DFT results

## cubic diamond (C), Cd substitutional (Cd_C), charge 0, spin 1, about C3v symmetry, nucleus: C with 4 C at 1.52 to 1.55 Å, 2.29 Å from the atom with the most spin, mean of 6 alike
HSE results
carbon-13 contact hyperfine coupling: 15.5 MHz
b(¹³C) (where A∥ = a + 2b): 2.35 MHz
net unpaired spin inside the atomic Voronoi polyhedron: 0.035 electrons
site-projected net spin of s character (PAW sphere): 0.005 electrons
p-orbital spin population in the atom's PAW sphere: 0.022 electrons

## 3C-SiC (No. 216), B–C defect pair (B_Si–C_Si), 3C polytype, charge 0, spin 1/2, about Cs symmetry, nucleus: C with 4 C at 1.57 to 1.68 Å, part of the defect, 1.57 Å from the atom with the most spin
HSE results
carbon-13 contact hyperfine coupling: -23.8 MHz
b(¹³C) (where A∥ = a + 2b): 0.69 MHz
net unpaired spin inside the atomic Voronoi polyhedron: -0.009 electrons
site-projected net spin of s character (PAW sphere): -0.004 electrons
p-orbital spin population in the atom's PAW sphere: -0.015 electrons